Crystal; Space group; Case; Functional; Remark; Result
ordered Sn0.25Si0.25Ge0.5; Pmm2; -; DFT (r2SCAN); doubtful: it includes the strain energy of another functional's geometry; E_f 0.4 eV/atom
GaIn3Se2S2; R3m; +2.4% biaxial strain parallel to (0001); r2SCAN+D3(BJ); -; out-of-plane strain ε⊥ for the (0001) orientation -1.778 %
RuNi; P4/mmm; lattice parameters set to NiFe values; DFT (PBEsol); -; "DOS near EF (about ±0.2 eV) 1.127 states/eV per atom; mean magnitude of the group velocity on the Fermi surface 4.365 10⁵ m/s; maximum local spin moment 0.000 Bohr magnetons"
SnGa2Cd3O8; Cm; -; PBE0@PBE; -; computed E_gap 2.5 eV
ordered AuGa0.5Al1.5; Pmmm; at 6 GPa; DFT (PBE); -; DOS near EF (about ±0.2 eV) 0.376 states/eV per atom
GeSi5; P3m1; -; rSCAN; -; computed smallest valence-to-conduction band gap at the same k-point 1.007 eV
VO2(R); -; -2% [100] uniaxial strain; DFT (PBEsol); -; total magnetic moment per atom 0.3 μ_B/atom
MoWSe2Te2; P3m1; +1.5% biaxial strain parallel to (0001); rVV10; without LO-TO splitting; top zone-centre optical mode 311 cm-1